First-principles data

[r2SCAN+rVV10] CsAgUTe3 in Cmcm, (0 1 0) face, a half-occupied layer of Cs termination above 2 Te, from the bulk band edges: electron affinity (EA) = 2.23 eV
[HSE06] Sc2S3 in C2/m, (10-1) surface, ending in Sc2S3 over Sc2S3, from the bulk band edges: electron affinity (EA) = 4.18 eV
[HSE06] NbV3O10 in P-4m2, (102) surface, ending in 2 O (out of VO3) over V, O (out of VO), NbO (out of NbO3) and 2 O, from the bulk band edges: electron affinity (EA) = 5.37 eV
[r2SCAN+rVV10] ordered BaSe0.8S0.2 in Immm, (1 0 5) face, Ba5Se4S termination above Ba5Se4S, from the bulk band edges: electron affinity (EA) = 2.30 eV
[r²SCAN] Ag2Ga2Se3S in C2, (1 1 0) face, Se termination above Ga and Se, from the bulk band edges: electron affinity (EA) = 4.73 eV
[HSE06] wurtzite-derived Mg2SbN3, (1 0 0) face, Mg termination above N, from the bulk band edges: electron affinity (EA) = 2.81 eV
[r²SCAN] potassium dimolybdate in P-1, (0 1 0) face, 2 O termination above K, from the bulk band edges: electron affinity (EA) = 3.65 eV
[r²SCAN] CaGe(PO4)2 in C2/m, (1 1 -2) face, O termination above O, from the bulk band edges: electron affinity (EA) = 3.10 eV